* Cs2PdI6 [Fm-3m]: HSEsol theoretical smallest direct gap 0.492 eV